First-principles data

[r²SCAN+D3(BJ)] monoclinic HfZrSe3Te (C2/m), nanosheet, number of layers: 3 (remark: doubtful: the cells may differ in a second way, such as a distortion that only some of them made, so their differences needn't come from the stated change): IP = 5.45 eV